Simulation summary

With r²SCAN, we obtain for a Zn atom (bonded to 4 O; 2.19 Å from the defect) at an O vacancy (charge +2; the missing O was bonded to 4 Zn; nearest metals Zn at 1.9 Å, Zn at 2.0 Å, Zn at 2.2 Å, Zn at 2.5 Å and Zn at 3.4 Å) in a-In–Ga–Zn–O with cation ratio In:Ga:Zn = 1:1:4 (remark: such values missed their lab check; a learned potential made the glass; includes a lasting rearrangement of the glass) a quadrupole coupling C_Q of ⁶⁷Zn of 31.2 MHz and a field-gradient asymmetry η of 0.47.